Simulation summary

Q: What does harmonic transition-state theory on rev-vdW-DF2 give for the reaction Mo((CH3)3CN)2(NH)* → Mo((CH3)3CN)2* + NH* on Mo/N-terminated β-Mo2N(001) (remark: this method missed its lab check on barriers)?
A: The log10 of the forward rate constant in s⁻¹ at 200 °C is 1.9, the log10 of the forward rate constant in s⁻¹ at 300 °C is 3.9 and the log10 of the forward rate constant in s⁻¹ at 400 °C is 5.3.

Q: What does r2SCAN+rVV10//rev-vdW-DF2 give for WP2 (No. 36) (remark: not checked against measurements)?
A: The formation energy (from solid W and black phosphorus) is -0.42 eV/atom.

Q: What does PW6B95-D3(BJ)//ωB97X-D3(BJ) give for the gas-phase abstraction Ru(C2H5)Cp(CO)2 + NH2 → Ru(C2H4)Cp(CO)2 + NH3 (remark: the same calculation in ωB97M-V missed its lab check on transition metals' reaction enthalpies)?
A: The ΔH_rxn at 298 K is -72.5 kJ mol⁻¹.

Task: estimate the PBEsol on HSE06 geometries result for N on Al's site in wurtzite AlN (P63mc) (charge +3, spin 1/2, about Cs symmetry, nucleus: Al with 4 N at 1.88 to 1.91 Å, 3.37 Å from the atom with the most spin).
Answer: ²⁷Al quadrupolar coupling constant 2.16 MHz and integrated spin magnetization in the atom's Voronoi volume 0.000 electrons